| formula | system | theory | remark | average phonon-defect relaxation rate 1/τ at 2 THz, mass mismatch only [ns⁻¹] | average phonon-defect relaxation rate 1/τ at 3 THz, mass mismatch only [ns⁻¹] | average phonon-defect relaxation rate 1/τ at 4 THz, mass mismatch only [ns⁻¹] | average phonon-defect relaxation rate 1/τ at 6 THz, mass mismatch only [ns⁻¹] | average phonon-defect relaxation rate 1/τ at 8 THz, mass mismatch only [ns⁻¹] | average phonon-defect relaxation rate 1/τ at 12 THz, mass mismatch only [ns⁻¹] |
|---|---|---|---|---|---|---|---|---|---|
| 4H-silicon carbide | Nb atom occupying a C lattice site, 4H crystal with 1E20 cm-3 defects of charge +2 and spin 2S = 1, Nb sitting off the k-type C lattice site, carrier-phonon scattering omitted | PBEsol (partly with r2SCAN force constants) + T-matrix and Boltzmann transport | the same calculation in r2SCAN missed its lab check on dopants that give free carriers; leaves out scattering by the defect's spin or reorientation; from a small supercell, whose images affect the defect strongly | 0.85 | 6.2 | 38 | 310 | 78 | 72 |